DFT results

Na_i near the SiO₂/Si₃N₄ interface, 1.6 Å into the amorphous SiO2 from interface 2, bonded to 3 O at charge +1
functional: TASK
remark: one site in one model; shallow levels aren't counted
charge state stable throughout the band gap of amorphous Si₃N₄: 1 e